amorphous InGaZnO4 (cooled at 270 K/ps), O atom (neighbours Ga at 1.90 Å (which has 5 O), Ga at 2.00 Å (5 O), In at 2.16 Å (4 O); 3.54 Å from the defect) at an O vacancy with one H 3.7 Å away (charge 0; as H on metal; the missing O was bonded to 2 In and 1 Ga; the metals nearest to the vacant site are In at 2.0 Å, Zn at 2.2 Å, Zn at 2.6 Å, Zn at 2.7 Å and Ga at 2.9 Å)
functional: LAK on r2SCAN geometries
remark: not checked against measurements; a learned potential made the glass; it may ionize in a larger cell
isotropic ¹⁷O hyperfine constant a_iso: -68.4 MHz
¹⁷O HFC tensor principal value of least magnitude: -57.9 MHz
intermediate-magnitude principal value of the ¹⁷O hyperfine tensor: -58.0 MHz
principal ¹⁷O hyperfine coupling constant of largest magnitude: -89.3 MHz

amorphous In-Ga-Zn oxide (In:Ga:Zn = 2:1:3), O atom (neighbours Zn at 1.99 Å (which has 4 O), Zn at 2.01 Å (4 O), In at 2.13 Å (6 O), In at 2.24 Å (5 O); 3.48 Å from the defect) at an O vacancy with one H 2.1 Å away (charge 0; as H on metal; the missing O was bonded to 2 In, 1 Ga and 1 Zn; the metals nearest to the vacant site are In at 1.7 Å, In at 1.8 Å, Ga at 2.5 Å, Zn at 2.6 Å and Zn at 3.2 Å)
functional: r2SCAN
remark: not checked against measurements; a learned potential made the glass; this form is never the stable one in HSE06
isotropic ¹⁷O hyperfine constant a_iso: -26.4 MHz
¹⁷O HFC tensor principal value of least magnitude: -16.8 MHz
intermediate-magnitude principal value of the ¹⁷O hyperfine tensor: -16.9 MHz
principal ¹⁷O hyperfine coupling constant of largest magnitude: -45.4 MHz

a-InGaZnO (In:Ga:Zn = 4:2:3), O atom (neighbours Ga at 1.93 Å (which has 4 O), In at 2.10 Å (3 O), In at 2.10 Å (5 O), Zn at 2.30 Å (5 O); 3.19 Å from the defect) at an O vacancy holding one H (charge 0; as H on metal; the missing O was bonded to 3 In and 1 Zn; nearest metals In at 1.9 Å, In at 2.4 Å, Zn at 2.5 Å, In at 2.6 Å and Zn at 3.6 Å)
functional: HSE06 on r2SCAN geometries
remark: not checked against measurements; a learned potential made the glass; it may ionize in a larger cell; this form is never the stable one in HSE06
isotropic ¹⁷O hyperfine constant a_iso: -65.1 MHz
¹⁷O HFC tensor principal value of least magnitude: -54.8 MHz
intermediate-magnitude principal value of the ¹⁷O hyperfine tensor: -55.0 MHz
principal ¹⁷O hyperfine coupling constant of largest magnitude: -85.6 MHz

a-InGaZnO (In:Ga:Zn = 2:3:1), O atom (neighbours Ga at 1.82 Å (which has 3 O), Zn at 2.00 Å (4 O), In at 2.11 Å (5 O); 2.86 Å from the defect) at an O vacancy holding one H (charge 0; as H on metal; the missing O was bonded to 1 In, 2 Ga and 1 Zn; nearest metals Ga at 1.9 Å, Zn at 2.1 Å, Ga at 2.5 Å, In at 2.7 Å and Ga at 3.3 Å)
functional: r2SCAN
remark: not checked against measurements; a learned potential made the glass; it may ionize in a larger cell; this form is never the stable one in HSE06
isotropic ¹⁷O hyperfine constant a_iso: -55.3 MHz
¹⁷O HFC tensor principal value of least magnitude: -47.9 MHz
intermediate-magnitude principal value of the ¹⁷O hyperfine tensor: -48.3 MHz
principal ¹⁷O hyperfine coupling constant of largest magnitude: -69.8 MHz

amorphous In-Ga oxide (In:Ga = 1:5), O atom (neighbours Ga at 1.92 Å (which has 3 O), In at 2.13 Å (6 O); H at 0.982 Å; 0.98 Å from the defect) at an O vacancy with one H 3.1 Å away (charge 0; as a hydroxyl; the missing O was bonded to 1 In and 2 Ga; the metals nearest to the vacant site are Ga at 1.5 Å, Ga at 1.5 Å, Ga at 3.0 Å, In at 3.0 Å and In at 3.4 Å)
functional: HSE06 on r2SCAN geometries
remark: not checked against measurements; a learned potential made the glass; this form is never the stable one in HSE06
isotropic ¹⁷O hyperfine constant a_iso: -53.0 MHz
¹⁷O HFC tensor principal value of least magnitude: -39.9 MHz
intermediate-magnitude principal value of the ¹⁷O hyperfine tensor: -40.0 MHz
principal ¹⁷O hyperfine coupling constant of largest magnitude: -79.2 MHz

a-GaZnO (Ga:Zn = 1:2), O atom (neighbours Ga at 1.87 Å (which has 3 O), Zn at 1.92 Å (4 O), Zn at 2.02 Å (4 O), Zn at 2.17 Å (5 O); 3.15 Å from the defect) at an O vacancy holding one H (charge 0; as H on metal; the missing O was bonded to 2 Ga and 1 Zn; nearest metals Ga at 1.7 Å, Ga at 2.0 Å, Zn at 2.1 Å, Zn at 2.5 Å and Zn at 3.4 Å)
functional: r2SCAN
remark: not checked against measurements; a learned potential made the glass; this form is never the stable one in HSE06
isotropic ¹⁷O hyperfine constant a_iso: -44.9 MHz
¹⁷O HFC tensor principal value of least magnitude: -36.2 MHz
intermediate-magnitude principal value of the ¹⁷O hyperfine tensor: -36.3 MHz
principal ¹⁷O hyperfine coupling constant of largest magnitude: -62.3 MHz

a-InGaZnO (In:Ga:Zn = 1:4:1), O atom (neighbours Ga at 1.86 Å (which has 4 O), Ga at 1.90 Å (3 O), In at 2.25 Å (6 O); 2.49 Å from the defect) at an O vacancy with one H 3.0 Å away (charge 0; as a hydroxyl; the missing O was bonded to 1 In and 2 Ga; the metals nearest to the vacant site are Ga at 1.4 Å, In at 1.7 Å, Ga at 1.7 Å, Ga at 3.3 Å and Ga at 3.4 Å)
functional: LAK on r2SCAN geometries
remark: not checked against measurements; a learned potential made the glass; it may ionize in a larger cell
isotropic ¹⁷O hyperfine constant a_iso: -46.6 MHz
¹⁷O HFC tensor principal value of least magnitude: -41.3 MHz
intermediate-magnitude principal value of the ¹⁷O hyperfine tensor: -42.2 MHz
principal ¹⁷O hyperfine coupling constant of largest magnitude: -56.4 MHz

amorphous-phase Ga₂O₃, O atom (neighbours Ga at 1.85 Å (which has 4 O), Ga at 1.85 Å (4 O), Ga at 1.92 Å (3 O); 3.68 Å from the defect) at an O vacancy holding one H (charge 0; as H on metal; the missing O was bonded to 3 Ga; nearest metals Ga at 1.8 Å, Ga at 2.3 Å, Ga at 2.8 Å, Ga at 3.1 Å and Ga at 3.6 Å)
functional: HSE06 on r2SCAN geometries
remark: not checked against measurements; a learned potential made the glass; this form is never the stable one in HSE06
isotropic ¹⁷O hyperfine constant a_iso: -177 MHz
¹⁷O HFC tensor principal value of least magnitude: -167 MHz
intermediate-magnitude principal value of the ¹⁷O hyperfine tensor: -168 MHz
principal ¹⁷O hyperfine coupling constant of largest magnitude: -198 MHz

a-InGaO (In:Ga = 1:1), O atom (neighbours Ga at 1.83 Å (which has 4 O), Ga at 1.86 Å (3 O), Ga at 2.07 Å (5 O); 3.28 Å from the defect) at an O vacancy holding one H (charge 0; as H on metal; the missing O was bonded to 2 In and 1 Ga; nearest metals Ga at 2.0 Å, In at 2.0 Å, In at 2.1 Å, In at 3.7 Å and Ga at 3.7 Å)
functional: LAK on r2SCAN geometries
remark: not checked against measurements; a learned potential made the glass; it may ionize in a larger cell; this form is never the stable one in HSE06
isotropic ¹⁷O hyperfine constant a_iso: -99.0 MHz
¹⁷O HFC tensor principal value of least magnitude: -88.0 MHz
intermediate-magnitude principal value of the ¹⁷O hyperfine tensor: -88.0 MHz
principal ¹⁷O hyperfine coupling constant of largest magnitude: -121 MHz

a-InGaZnO (In:Ga:Zn = 1:3:6), O atom (neighbours Ga at 1.89 Å (which has 3 O), Zn at 1.96 Å (4 O), Zn at 2.10 Å (4 O), In at 2.20 Å (5 O); H at 2.17 Å; 1.71 Å from the defect) at an O vacancy holding one H (charge 0; as H on metal; the missing O was bonded to 1 In, 2 Ga and 1 Zn; nearest metals Zn at 1.7 Å, Ga at 1.9 Å, Ga at 2.3 Å, In at 2.7 Å and Ga at 3.2 Å)
functional: LAK on r2SCAN geometries
remark: not checked against measurements; a learned potential made the glass; it may ionize in a larger cell; this form is never the stable one in HSE06
isotropic ¹⁷O hyperfine constant a_iso: -80.0 MHz
¹⁷O HFC tensor principal value of least magnitude: -68.0 MHz
intermediate-magnitude principal value of the ¹⁷O hyperfine tensor: -68.0 MHz
principal ¹⁷O hyperfine coupling constant of largest magnitude: -105 MHz

a-InGaZnO (In:Ga:Zn = 1:1:4), O atom (neighbours Ga at 1.84 Å (which has 4 O), Ga at 1.85 Å (3 O), Zn at 1.95 Å (4 O); 2.91 Å from the defect) at an O vacancy with one H 2.5 Å away (charge 0; as H on metal; the missing O was bonded to 1 In, 1 Ga and 2 Zn; the metals nearest to the vacant site are Ga at 1.8 Å, Zn at 2.1 Å, In at 2.4 Å, Zn at 2.5 Å and Ga at 3.3 Å)
functional: LAK on r2SCAN geometries
remark: not checked against measurements; a learned potential made the glass; this form is never the stable one in HSE06
isotropic ¹⁷O hyperfine constant a_iso: -29.8 MHz
¹⁷O HFC tensor principal value of least magnitude: -17.9 MHz
intermediate-magnitude principal value of the ¹⁷O hyperfine tensor: -18.1 MHz
principal ¹⁷O hyperfine coupling constant of largest magnitude: -53.3 MHz

amorphous In-Zn oxide (In:Zn = 2:1), O atom (neighbours In at 2.13 Å (which has 4 O), In at 2.14 Å (5 O), In at 2.19 Å (6 O), In at 2.23 Å (6 O); 3.53 Å from the defect) at an O vacancy holding one H (charge 0; as H on metal; the missing O was bonded to 2 In and 1 Zn; nearest metals In at 2.1 Å, In at 2.2 Å, Zn at 2.8 Å, In at 3.5 Å and Zn at 3.7 Å)
functional: r2SCAN
remark: not checked against measurements; a learned potential made the glass; it may ionize in a larger cell; this form is never the stable one in HSE06
isotropic ¹⁷O hyperfine constant a_iso: -52.7 MHz
¹⁷O HFC tensor principal value of least magnitude: -42.3 MHz
intermediate-magnitude principal value of the ¹⁷O hyperfine tensor: -42.5 MHz
principal ¹⁷O hyperfine coupling constant of largest magnitude: -73.4 MHz

a-InGaO (In:Ga = 1:2), O atom (neighbours Ga at 1.84 Å (which has 3 O), Ga at 1.85 Å (4 O), In at 2.21 Å (6 O); 2.74 Å from the defect) at an O vacancy (charge +1; the missing O was bonded to 1 In and 2 Ga; nearest metals Ga at 1.6 Å, In at 1.8 Å, Ga at 2.6 Å, Ga at 3.3 Å and In at 3.4 Å)
functional: HSE06 on r2SCAN geometries
remark: not checked against measurements; a learned potential made the glass; this form is never the stable one in HSE06
isotropic ¹⁷O hyperfine constant a_iso: -33.9 MHz
¹⁷O HFC tensor principal value of least magnitude: -22.4 MHz
intermediate-magnitude principal value of the ¹⁷O hyperfine tensor: -22.9 MHz
principal ¹⁷O hyperfine coupling constant of largest magnitude: -56.5 MHz

amorphous In-Ga-Zn oxide (In:Ga:Zn = 3:1:1), O atom (neighbours Ga at 1.86 Å (which has 4 O), Ga at 1.91 Å (3 O), In at 2.07 Å (5 O); 2.64 Å from the defect) at an O vacancy with one H 2.4 Å away (charge 0; as H on metal; the missing O was bonded to 3 In and 1 Ga; the metals nearest to the vacant site are Ga at 1.6 Å, In at 2.3 Å, In at 2.5 Å, In at 3.6 Å and Ga at 3.8 Å)
functional: HSE06 on r2SCAN geometries
remark: not checked against measurements; a learned potential made the glass; it may ionize in a larger cell; this form is never the stable one in HSE06
isotropic ¹⁷O hyperfine constant a_iso: -134 MHz
¹⁷O HFC tensor principal value of least magnitude: -124 MHz
intermediate-magnitude principal value of the ¹⁷O hyperfine tensor: -124 MHz
principal ¹⁷O hyperfine coupling constant of largest magnitude: -153 MHz

a-InZnO (In:Zn = 1:1), O atom (neighbours Zn at 1.99 Å (which has 4 O), Zn at 2.01 Å (4 O), In at 2.01 Å (3 O); 3.89 Å from the defect) at an O vacancy holding one H (charge 0; as H on metal; the missing O was bonded to 1 In and 2 Zn; nearest metals Zn at 1.6 Å, In at 2.1 Å, Zn at 2.3 Å, In at 2.9 Å and Zn at 3.4 Å)
functional: LAK on r2SCAN geometries
remark: not checked against measurements; a learned potential made the glass; this form is never the stable one in HSE06
isotropic ¹⁷O hyperfine constant a_iso: -22.5 MHz
¹⁷O HFC tensor principal value of least magnitude: -10.6 MHz
intermediate-magnitude principal value of the ¹⁷O hyperfine tensor: -11.4 MHz
principal ¹⁷O hyperfine coupling constant of largest magnitude: -45.5 MHz